DFT results

## Ta3La2O8S2 (Pnnm, orthorhombic)
r2SCAN meta-GGA results
n-type DOS effective mass: 7.4 mₑ
effective density of states in the conduction band at 300 K: 5e+20 cm^-3
energy offset of the second conduction band from the first: 0.00 eV
effective hole mass for density of states calculations: 17 mₑ
300 K effective density of valence-band states N_V: 1.7e+21 cm^-3
energy separation ΔE to the next valence band: 0.00 eV

## Fe7Ta4Si6 (Im-3m, cubic)
r2SCAN meta-GGA results
shortest Fe–Si bond length: 2.36 Å
shortest Ta–Fe bond length: 2.67 Å